Simulation summary

Task: estimate the HSE result for CsSe3 (P-1).
Answer: atomic volume 38 A^3/atom

Q: What does PBEsol+D3(BJ) give for KGaTe2 (I-42d) (remark: doubtful: it relaxed to a cell whose proportions differ from the given one's by over 8%)?
A: The E_f is -0.6 eV atom⁻¹.

Q: What does SevenNet-l3i5 (machine-learned potential) give for Pb3SnRu2 (Fmm2)?
A: The bulk modulus K is 89 GPa.

Q: What does HISS give for Li2AgMnCl6 (P1)?
A: The calculated max. energy gap near E_F is 2.567 eV, the calculated E_LUMO − E_HOMO is 1.121 eV and the largest local spin magnetic moment μ_spin is 3.987 Bohr magnetons.

Q: What does HSE give for TlCsO2 (R-3m)?
A: The calculated max. energy gap near E_F is 2.059 eV and the calculated E_LUMO − E_HOMO is 2.059 eV.

Task: estimate the WC result for Ni4PdS8(001) surface (F-43m) (t_film = 4.7 Å) (remark: doubtful: it includes the strain energy of another functional's geometry).
Answer: surface energy 0.4 J m⁻²

Q: What does r²SCAN give for the (11-20) surface of NaPdO6I (P312) (5.1 Å film)?
A: The mean nearest-neighbour (NN) spacing is 1.870 angstrom, the height difference between the highest and lowest nuclei in the film is 4.810 angstrom and the smallest interatomic separation is 1.771 angstrom.

Q: What does r²SCAN give for Sr5N2SeS (Cm)?
A: The aggregate shear-wave velocity V_S is 2.437 km s⁻¹ and the θ_D from elastic constants is 273.3 K.

Task: estimate the r2SCAN0 result for Si substituting for Sn in cubic Ca2Sn (Fm-3m) (1 in 8).
Answer: calculated max. energy gap near E_F 1.721 eV and calculated E_LUMO − E_HOMO 1.721 eV
Measurements on undoped Ca2Sn (PbCl2 type, Pnma) find a band gap of 0.9 eV.

Task: estimate the r2SCAN+rVV10 result for a neutral N vacancy (site 1 of 5) in In3Al3N5P (Cm) (36-atom cell, from the pure elements) (remark: doubtful: it includes the strain energy of another functional's geometry).
Answer: formation enthalpy 3.0 eV

Q: What does r²SCAN give for aluminum-site niobium in AlCo2Ta (Fm-3m) (1 out of 8)?
A: The DOS within ~0.4 eV of E_F is 0.281 states/eV per atom, the spin polarization around the Fermi energy is 95.73 %, the net μ_spin per cell is 18 Bohr magnetons and the largest local spin magnetic moment μ_spin is 1.346 Bohr magnetons.

Q: What does r²SCAN give for Al2Ag2Sr(100) surface (I4/mmm) (t_film = 4.3 Å) (remark: doubtful)?
A: The DOS within ~0.2 eV of E_F is 0.683 states/eV per atom.

Q: What does r²SCAN give for Rh4Sc4Y5(101) surface (I4/m) (t_film = 11.8 Å)?
A: The work function φ is 3.1 eV.

Task: estimate the WC result for a neutral Al-on-Au antisite in Y3Au2Al (P4/mmm) (24-atom cell, from the pure elements) (remark: doubtful: it includes the strain energy of another functional's geometry).
Answer: formation enthalpy 1.0 eV

Task: estimate the r²SCAN result for AlRh2Ta(110) surface (P4/mmm) (t_film = 4.1 Å).
Answer: calculated E_gap 0.0 eV

Task: estimate the r2SCAN+D3(BJ)-ATM result for YInV2O8 (I-4m2).
Answer: direction-averaged hole mass m_h (harmonic mean) 3.857 m_0